According to AM05, Ga_Zn in ordered Mg0.5Zn0.5S (space group P-4m2) (on 1 of 8 sublattice sites) has a total magnetization of the cell of 0.925 μB and a largest single-site spin moment (m_max) of 0.260 μB.

According to BEEF-vdW, Sr_Rb (next to 3 Bi and 6 K) in BiK4Rb2Sb (space group P-6m2) (dopant: Sr, 25%) (remark: doubtful) has a total magnetization of the cell of 0.440 μB and a largest single-site spin moment (m_max) of 0.047 μB.

According to r2SCAN meta-GGA, As_O (4-fold site) in hexagonal Gd2O3 (on 1 of 18 sublattice sites) has a total magnetization of the cell of 85 μB and a largest single-site spin moment (m_max) of 6.952 μB.

According to DFT (PBEsol), Pd_Al in AlO3Y perovskite (dopant: Pd, 25%) has a total magnetization of the cell of 1 μB and a largest single-site spin moment (m_max) of 0.541 μB.

According to DFT (PBEsol), a neutral N vacancy (site 2 of 3) in Al4N3P (space group Pm) (32-atom cell) (remark: doubtful: the moment doesn't fit the electron count, so bands are partly filled on this k-mesh) has a total magnetization of the cell of 0.777 μB and a largest single-site spin moment (m_max) of 0.048 μB.

At the TASK level, In substituting for Mg (site 1 of 2) in beta-MgMoO4 (space group C2/m) (1 in 4) shows a total magnetization of the cell of 1 μB and a largest single-site spin moment (m_max) of 0.385 μB.

According to r2SCAN meta-GGA, F_O (next to 1 Cu and 1 Mo) in CuMoO4-III (space group P-1) (on 1 of 16 sublattice sites) (remark: not the ground state) has a total magnetization of the cell of 3 μB and a largest single-site spin moment (m_max) of 0.612 μB.

At the r2SCAN meta-GGA level, Vac_Cl (q = 0) in CdCl6InTi (space group P312) (cell size N_atoms = 27) shows a total magnetization of the cell of 4 μB and a largest single-site spin moment (m_max) of 1.153 μB.